Calculated properties

## HCOOH/a-SiO2 with 4.1 surface OH groups per nm², molecularly adsorbed at 0.69 per nm²
rev-vdW-DF2//r²SCAN+rVV10 results
remark: the same calculation in r2SCAN+rVV10 missed its lab check; one small patch, and a learned potential made the glass; the surface is metastable, as it has a lower form
E_ads (negative for stable adsorption): -0.84 eV

## HNMe2 adsorbed on bare α-Al2O3(0001), molecularly adsorbed at 0.73 per nm²
HSE06-D3//r²SCAN+rVV10 results
E_ads (negative for stable adsorption): -2.25 eV

## adsorbed atomic H on an unpassivated amorphous HfO2 surface, adsorbate surface density 0.84 × 10¹⁸ m⁻²
HSE06-D3//r²SCAN+rVV10 results
remark: not checked against measurements; one small patch, and a learned potential made the glass
E_ads (negative for stable adsorption): -1.89 eV
adsorption energy relative to ½ H2: 0.37 eV

## adsorbed NH3 on Mo(110) with preadsorbed C6H6 at 1.1 per nm², in-plane cell area 1.75 nm²
optB88-vdW//rev-vdW-DF2 results
remark: the same calculation in rev-vdW-DF2 missed its lab check on clean surfaces
adsorption energy (negative values indicate binding): -1.03 eV

## Rh(111) with adsorbed Al(CH3)F2
r²SCAN+rVV10//rev-vdW-DF2 results
remark: the same calculation in rev-vdW-DF2 missed its lab check; some starts fell apart, so it may be short-lived; the slab's lower magnetic state isn't used
adsorption energy (negative values indicate binding): -1.61 eV
ΔEf [Al(s), CH4(g), HF(g), H2(g) reference]: -3.63 eV

## Ru(0001) with adsorbed CH3NC(CH3)NCH2
optB88-vdW//rev-vdW-DF2 results
remark: the same calculation in rev-vdW-DF2 missed its lab check
adsorption energy (negative values indicate binding): -3.33 eV
formation energy (gas-phase references: CH4, NH3, H2): 2.69 eV

## Al(C2H5)2Cl adsorbed on Al-terminated θ-CuAl2(001)
optB88-vdW//rev-vdW-DF2 results
remark: the same calculation in rev-vdW-DF2 missed its lab check
adsorption energy (negative values indicate binding): -1.58 eV
ΔEf [Al(s), CH4(g), HCl(g), H2(g) reference]: -0.08 eV

## Pt(MeCp)(CH3)3 adsorbed on Si-terminated PtSi(011) (axes b < a < c) precovered with 3.8 N(CH3)2 per nm², in-plane cell area 1.58 nm²
optB88-vdW//rev-vdW-DF2 results
remark: the same calculation in rev-vdW-DF2 missed its lab check on clean surfaces
adsorption energy (negative values indicate binding): -0.72 eV

## acetic acid adsorbed on θ-TaN(0001), with a full layer of NH in the places of the next N, molecularly adsorbed at 1.12 per nm²
vdW-DF2 results
remark: not checked against measurements; an idealized termination
E_ads (negative for stable adsorption): -0.37 eV

## N2H4 adsorbed on an isolated graphene sheet, molecularly adsorbed at 0.77 per nm²
rev-vdW-DF2//r²SCAN+rVV10 results
E_ads (negative for stable adsorption): -0.21 eV

## 1,3-dimethylimidazol-2-ylidene adsorbed on Si(100)-(2×1), with one Cl on each dimer atom, molecularly adsorbed at 0.85 per nm²
ωB97M-V//r²SCAN+rVV10 results
remark: not checked against measurements; a bond of the surface opens
E_ads (negative for stable adsorption): -1.19 eV

## MoCl3/MoSi2(10-11) (hexagonal phase, Si termination)
r²SCAN+rVV10//rev-vdW-DF2 results
remark: the same calculation in rev-vdW-DF2 missed its lab check; the surface itself rearranges; some starts fell apart, so it may be short-lived
adsorption energy (negative values indicate binding): -3.58 eV
ΔEf (vs. Mo(s), HCl(g), H2(g)): -2.89 eV

## HF on β-Si3N4(0001) (6.0 Cl/nm², 6.0 NH/nm²), molecularly adsorbed at 0.67 per nm²
rev-vdW-DF2//r²SCAN+rVV10 results
remark: not checked against measurements; at best metastable, as a reacted form is lower in r2SCAN+rVV10
E_ads (negative for stable adsorption): -0.16 eV

## CH3N(CH3)CH2CH2NCH2 adsorbed on the Si-terminated CoSi2(111) surface
r²SCAN+rVV10//rev-vdW-DF2 results
remark: the same calculation in rev-vdW-DF2 missed its lab check
adsorption energy (negative values indicate binding): -2.40 eV
formation energy (gas-phase references: CH4, NH3, H2): 4.58 eV

## AlCl3 adsorbed on 4H-SiC(0001), with one H on each top Si atom, coverage 1.02 per nm², intact
r²SCAN+rVV10 results
remark: not checked against measurements; counts from the monomer, though the vapour can be largely dimers
E_ads (negative for stable adsorption): -0.45 eV

## HCN on Si-terminated tetragonal WSi2(112)
rev-vdW-DF2 results
remark: this method missed its lab check; the surface itself rearranges
adsorption energy (negative values indicate binding): -1.60 eV
formation energy (gas-phase references: CH4, NH3, H2): 1.62 eV

## Cu(111) with adsorbed CuO
r²SCAN+rVV10//rev-vdW-DF2 results
remark: the same calculation in rev-vdW-DF2 missed its lab check
adsorption energy (negative values indicate binding): -4.54 eV
ΔEf (vs. Cu(s), H2O(g), H2(g)): 1.54 eV

## adsorbed HBr on a bare monoclinic ZrO2 (-111) surface, molecularly adsorbed at 0.75 per nm²
r²SCAN+rVV10 results
remark: not checked against measurements; at best metastable, as a reacted form is lower in r2SCAN+rVV10
E_ads (negative for stable adsorption): -0.47 eV

## ZnEt2 adsorbed on fluorinated β-Ga2O3(010), with 2.9 terminal F and 8.7 bridging F per nm², coverage 0.73 per nm², intact
r²SCAN+rVV10 results
remark: not checked against measurements; the surface is metastable, as it has a lower form; at best metastable, as a reacted form is lower in r2SCAN+rVV10; a bond of the surface opens
E_ads (negative for stable adsorption): -1.61 eV

## H2O adsorbed on Mo/N-terminated β-Mo2N(001)
r²SCAN+rVV10//rev-vdW-DF2 results
remark: the same calculation in rev-vdW-DF2 missed its lab check
adsorption energy (negative values indicate binding): -0.92 eV

## Ir(111) with adsorbed Ir(CH2CHCH2)(CO)3
r²SCAN+rVV10//rev-vdW-DF2 results
remark: the same calculation in rev-vdW-DF2 missed its lab check; a bond is so stretched that an adsorbate may be little more than its pieces; a ligand is bound by another atom than usual; some starts fell apart, so it may be short-lived
adsorption energy (negative values indicate binding): -4.57 eV
ΔEf [Ir(s), CH4(g), H2O(g), H2(g) reference]: 6.33 eV

## tricarbonyl(1,3-cyclohexadiene)ruthenium adsorbed on bare α-MoO3(010), molecularly adsorbed at 0.77 per nm²
rev-vdW-DF2//r²SCAN+rVV10 results
remark: not checked against measurements; the gap nearly closes, so it's sensitive to the cell and method
E_ads (negative for stable adsorption): -0.46 eV

## SiMe3(NMe2) adsorbed on fluorinated bixbyite Y2O3(111), with 3.1 bridging F per nm², coverage 0.52 per nm², intact
HSE06-D3//r²SCAN+rVV10 results
remark: not checked against measurements
E_ads (negative for stable adsorption): -1.40 eV

## W(110) with adsorbed WO2I2
rev-vdW-DF2 results
remark: this method missed its lab check; some starts fell apart, so it may be short-lived
adsorption energy (negative values indicate binding): -5.42 eV
ΔEf [W(s), HI(g), H2O(g), H2(g) reference]: -6.17 eV

## Ta(NMe2)5 adsorbed on chlorinated rutile TiO2(110), with 2.6 terminal Cl and 2.6 bridging Cl per nm², coverage 0.87 per nm², intact
r²SCAN+rVV10 results
remark: not checked against measurements; the gap nearly closes, so it's sensitive to the cell and method; depends on the slab's thickness
E_ads (negative for stable adsorption): -1.41 eV

## O2 adsorbed on Al/Sc-terminated Al3Sc(111)
rev-vdW-DF2 results
remark: this method missed its lab check; some starts fell apart, so it may be short-lived
adsorption energy (negative values indicate binding): -3.69 eV
energy of formation from H2O(g) and H2(g): 1.16 eV

## Al(CH3CH(CH2)CH3)2I adsorbed on the Al-terminated γ-TiAl(110) surface
RPBE//rev-vdW-DF2 results
remark: the same calculation in rev-vdW-DF2 missed its lab check; some starts fell apart, so it may be short-lived
adsorption energy (negative values indicate binding): -0.07 eV
ΔEf [Al(s), CH4(g), HI(g), H2(g) reference]: 5.27 eV

## dimethylaluminum chloride on clean GaSb(110), molecularly adsorbed at 0.63 per nm²
HSE06-D3//r²SCAN+rVV10 results
remark: the same calculation in r2SCAN+rVV10 missed its lab check; counts from the monomer, though the vapour can be largely dimers
E_ads (negative for stable adsorption): -1.63 eV

## Cl(ads) on NiAl(110), Al/Ni-terminated
rev-vdW-DF2 results
remark: this method missed its lab check
adsorption energy (negative values indicate binding): -3.32 eV
energy of formation from HCl(g) and H2(g): -1.05 eV

## Ti(OiPr)4 adsorbed on bare InP(110), coverage 0.51 per nm², intact
r²SCAN+rVV10 results
remark: this method missed its lab check
E_ads (negative for stable adsorption): -1.96 eV

## ZnMe2 adsorbed on bare NiSi(010), in the setting Pnma, whose b is the shortest axis, molecularly adsorbed at 0.89 per nm²
vdW-DF2 results
remark: not checked against measurements; the thin slab distorts; the surface is metastable, as it has a lower form; at best metastable, as a reacted form is lower in r2SCAN+rVV10
E_ads (negative for stable adsorption): -0.35 eV

## clean C54-TiSi2(001) with adsorbed SO2, molecularly adsorbed at 0.64 per nm²
rev-vdW-DF2 results
remark: not checked against measurements; the thin slab distorts; the surface is metastable, as it has a lower form; at best metastable, as a reacted form is lower in r2SCAN+rVV10
E_ads (negative for stable adsorption): -3.23 eV